DFT results

Calculations on trigonal NbPbC₂ (space group P3̄m1, no. 164) with PBEsol yield a calculated band gap of 0.0 eV.